Computed values

We ran r2SCAN+rVV10 on Ba2YTaS6 [R-3m] and found that its splitting of the top two valence bands is 0.05 eV.
We ran r2SCAN+rVV10 on TlIn2GaBr4 [P2/m] and found that its splitting of the top two valence bands is 0.18 eV.
We ran r2SCAN+rVV10 on InLi5Br8 [F-43m] and found that its splitting of the top two valence bands is 0.00 eV.
We ran r2SCAN+rVV10 on C13H9BF2N2S [Cc] and found that its splitting of the top two valence bands is 0.00 eV.
We ran r2SCAN+rVV10 on C30H36S4 [P-1] and found that its splitting of the top two valence bands is 0.73 eV.
We ran r2SCAN meta-GGA on LiGaC2O6 [R-3] and found that its splitting of the top two valence bands is 0.01 eV.
When MgPbO3 [R3c] is calculated with r2SCAN meta-GGA, the splitting of the top two valence bands is 0.00 eV.
When Fr2AuSbCl6 [Fm-3m] is calculated with r2SCAN+rVV10, the splitting of the top two valence bands is 0.98 eV.
When GaBiO3 [Pnma] is calculated with r2SCAN meta-GGA, the splitting of the top two valence bands is 0.00 eV.
We ran r2SCAN+rVV10 on Ca4O5H2 [P-3m1] and found that its splitting of the top two valence bands is 0.00 eV.
We ran r2SCAN meta-GGA on Na2B12H12 [P21/c] and found that its splitting of the top two valence bands is 0.00 eV.
When bismuth sulfate [C2/c] is calculated with r2SCAN meta-GGA, the splitting of the top two valence bands is 0.08 eV.